DFT results

RPBE//rev-vdW-DF2 gives CH3C(CH2)N on the Co/Si-terminated (100) surface of CoSi (remark: the same calculation in rev-vdW-DF2 missed its lab check) a formation energy E_f with respect to gaseous CH4, NH3 and H2 of 3.80 eV.

DFT (r2SCAN) gives an O atom (bonded to 2 In, 1 Ga and 1 Zn; 3.16 Å from the defect) at an O vacancy holding one H (charge -1; as H on metal; the missing O was bonded to 3 In; nearest metals In at 1.9 Å, In at 2.2 Å, In at 2.4 Å, In at 2.5 Å and Ga at 3.6 Å) in amorphous mixed oxide of indium, gallium and zinc in the atomic proportions 5:1:6 (remark: not checked against measurements; a learned potential made the glass; it may ionize in a larger cell; metals trap two of the electrons, and in HSE06 such forms are almost never as stable as charge +1; includes a lasting rearrangement of the glass; without the cell's charged background, about 0.2 eV higher per unit of positive charge; with the core hole its sign may differ) an O 1s BE shift (initial state only) vs. mean O BE of the defect-free film of 0.36 eV and an initial-state O 1s core-level shift (CLS) from the same atom's binding energy in the pristine structure of -0.28 eV.

optB88-vdW//rev-vdW-DF2 predicts that formation of cyclo[C(CH3)CH2CH2CH2CH2]* and H* from cyclo[CH(CH3)CH2CH2CH2CH2]* on the Ru(0001) facet (remark: not checked against measurements) has a surface reaction energy ΔE, each adsorbate in its own cell of 0.16 eV.

PBEsol + Boltzmann transport with a constant mean free path predicts that La6Ge3I5 [C2/m, No. 12] (r2SCAN-optimized geometry with lattice parameters b < c < a) (remark: the same calculation in r2SCAN missed its lab check; without dispersion, so weakly bound layers or chains may lie too far apart; so anisotropic that a polycrystal's value can lie far from the mean) has a direction-averaged initial slope dρ_H/dB of the ordinary Hall resistivity at 295 K (negative if electron-like) of -28.2 ×10⁻¹⁰ m³/C.